First-principles data

cubic MgLa2Al [Fm-3m, #225] was studied in SevenNet-l3i5 (machine-learned potential), where its formation energy equals -0.3 eV per atom.
Within SevenNet-l3i5 (machine-learned potential), the CrB-type NiB(001) surface (film 8.9 angstroms in thickness) is found to have a surface energy σ of 2.0 J m-2.
monoclinic Sc8As4S3 [C2/m, #12] was studied in rSCAN, where its density of states within about 0.4 eV of the Fermi energy equals 0.419 states/eV per atom.
Within DFT (r2SCAN), triclinic Ca2Hf2Ge2O9Cl [P1, #1] (near configuration) is found to have a theoretical widest band gap in the vicinity of the Fermi level of 3.184 eV and a theoretical E_LUMO − E_HOMO of 3.184 eV.
Pb(Nb) in delta′-NbN (substitution level 1/18) was studied in DFT (PBEsol), where its energy of substitution equals 6.4 eV.
Within DFT (r2SCAN), v(Mn)^{0} (site 2 of 2) in orthorhombic Rb2Mn3S4 [Ibam, #72] (36 atoms/cell) (remark: not the ground state) is found to have an avg. 1NN radial relaxation around the defect (+ outward, − inward) of 0.237 Å and a maximum host-atom displacement of 0.371 Å.
V(Si)^{0} in tetragonal CaRhSiN [P4/nmm, #129] (relative to the pure elements, supercell of 32 atoms) was studied in optB86b-vdW (remark: doubtful: it includes the strain energy of another functional's geometry), where its defect formation energy equals 5.4 eV.
The (11-20) surface of Sc4Ru2ZnGa [R-3m] (11.4 Å film) was studied in r²SCAN+rVV10, where its density of states within about 0.2 eV of the Fermi energy equals 0.694 states/eV per atom.